Simulation summary

When thortveitite (scandium disilicate) (space group C2/m, no. 12) is calculated with diffusion Monte Carlo on cohesion (with LDA's fixed nodes), the atomisation energy per atom calculated with diffusion QMC is 6.86 eV/atom.
We ran diffusion Monte Carlo on cohesion (with LDA's fixed nodes) on Al2TeSe2 (space group I41md, no. 109) and found that its atomisation energy per atom calculated with diffusion QMC is 3.84 eV/atom.
We ran diffusion Monte Carlo on cohesion (with LDA's fixed nodes) on B1 potassium bromide and found that its atomisation energy per atom calculated with diffusion QMC is 3.19 eV/atom. Measurements on KBr (Fm-3m) find a cohesive energy of 142.1 kcal/mol (rocksalt, single crystal, atomization enthalpy from heat of formation).
We ran diffusion Monte Carlo on cohesion (with LDA's fixed nodes) on beta-magnesium sulfate and found that its atomisation energy per atom calculated with diffusion QMC is 4.70 eV/atom. Experiment gives MgSO4 (phase not stated) a cohesive energy of 2708.1 kJ/mol (298.15 K, atomisation enthalpy at 298 K).
We ran diffusion Monte Carlo on cohesion (with LDA's fixed nodes) on Ca5(BO3)3F (space group Cm, no. 8) and found that its atomisation energy per atom calculated with diffusion QMC is 6.21 eV/atom.
We ran diffusion Monte Carlo on cohesion (with LDA's fixed nodes) on vacancy-ordered double perovskite Cs2TeBr6 (space group Fm-3m) and found that its atomisation energy per atom calculated with diffusion QMC is 2.56 eV/atom.
When BaSi7N10 (space group Pc, no. 7) is calculated with diffusion Monte Carlo on cohesion (with LDA's fixed nodes), the atomisation energy per atom calculated with diffusion QMC is 5.96 eV/atom.
When sodium sulfide (space group P63/mmc, no. 194) is calculated with diffusion Monte Carlo on cohesion (with LDA's fixed nodes), the atomisation energy per atom calculated with diffusion QMC is 2.90 eV/atom. In the lab, Na2S (antifluorite, Fm-3m) shows a cohesive energy of 207.4 kcal/mol.